Computed values

Compound; Space group; Case; Functional; Remark; Result
Ba1 O9 Sr2 Ti3; P-3m1; -0.5% biaxial strain in the (0001) plane; SevenNet-0 (machine-learned potential); -; "elastic strain energy 0.649 meV/atom; average of the two in-plane principal stresses (tension taken as positive) -1.678 GPa"
Bi2 Ge1 Sb2 Te7; P-3m1; +1.5% uniaxial strain along [11-20]; rev-vdW-DF2; -; "elastic strain energy 1.134 meV/atom; axial stress under uniaxial loading (tensile positive) 0.780 GPa"
cubic BaTiO3; -; +1.5% uniaxial strain along [001]; rigid-ion Morse (force field); -; "elastic strain energy 1.136 meV/atom; axial stress under uniaxial loading (tensile positive) 1.869 GPa"
Pt2Cu3Al5; P4/mmm; +1.5% biaxial strain in the (001) plane; PET-OMat-S (machine-learned potential); -; "elastic strain energy 2.521 meV/atom; average of the two in-plane principal stresses (tension taken as positive) 2.007 GPa"
S2 W1; -; two-dimensional crystal, +1% biaxial strain in its plane; DFT (PBE); -; "elastic strain energy 3.004 meV/atom; avg. in-plane σ_2D (tension > 0) 1.702 N/m"
alpha-Bi2Se3; -; +1.6% biaxial strain in the (0001) plane, other dimensions held; PBEsol+D3(BJ); -; "elastic strain energy 5.055 meV/atom; average of the two in-plane principal stresses (tension taken as positive) 1.893 GPa"
Hf1 O6 Sr2 Zr1; I4/m; +1.5% biaxial strain in the (110) plane; DFT (PBEsol); -; "elastic strain energy 6.829 meV/atom; average of the two in-plane principal stresses (tension taken as positive) 5.398 GPa"
Al3 As1 P2; P3m1; -1.6% biaxial strain in the (0001) plane; r2SCAN meta-GGA; -; "elastic strain energy 6.745 meV/atom; average of the two in-plane principal stresses (tension taken as positive) -3.219 GPa"
Ag5 Cl4 F1; I4/mmm; +3% biaxial strain in the (100) plane, other dimensions held; PET-OMAD-S (machine-learned potential); -; "elastic strain energy 12.24 meV/atom; average of the two in-plane principal stresses (tension taken as positive) 2.961 GPa"
Pt2 S1 Se3; P2/m; -1.5% uniaxial strain along [010]; PBE+D3(BJ); -; "elastic strain energy 1.841 meV/atom; axial stress under uniaxial loading (tensile positive) -2.060 GPa"
zinc-blende SiGe; F-43m; +0.5% biaxial strain in the (001) plane; DFT-LDA; -; "elastic strain energy 0.513 meV/atom; average of the two in-plane principal stresses (tension taken as positive) 0.777 GPa"
Si1 Sn1; Imm2; +2.4% biaxial strain in the (001) plane; GFN1-xTB (tight binding); -; "elastic strain energy 7.427 meV/atom; average of the two in-plane principal stresses (tension taken as positive) 1.820 GPa"
IrCo; R-3m; -0.8% biaxial strain in the (0001) plane; PET-OMat-S (machine-learned potential); -; "elastic strain energy 2.704 meV/atom; average of the two in-plane principal stresses (tension taken as positive) -4.238 GPa"
B1 Li1 S2; P3m1; +2% uniaxial strain along [0001], other dimensions held; rev-vdW-DF2; -; "elastic strain energy 2.247 meV/atom; axial stress under uniaxial loading (tensile positive) 2.311 GPa"
O1 Os1 Sn1; Pmn21; -1.2% biaxial strain in the (001) plane; MACE-MPA-0+D3(BJ) (machine-learned potential); doubtful: it relaxed to a cell whose proportions differ from the given one's by over 8%; "elastic strain energy 2.374 meV/atom; average of the two in-plane principal stresses (tension taken as positive) -2.170 GPa"
body-centered cubic Nb; -; +2% biaxial strain in the (001) plane, other dimensions held; r2SCAN meta-GGA; doubtful; elastic strain energy 16.59 meV/atom